LAK on r²SCAN+rVV10 geometries run on hexagonal 2H-MoTe2 (P63/mmc) with Te sites 2.08% occupied by F (5.4×10²⁰ dopants/cm³), bulk van der Waals crystal, ordered neutral dopants, lattice fixed at undoped-host r2SCAN+rVV10 values, m (Cs) site, without spin-orbit coupling (remark: not checked against measurements; another form is close in energy, and other methods may prefer it) finished: projection of the CBM state onto F = 0.6 %, exchange splitting of the conduction band minimum (minority minus majority spin) = -0.002 eV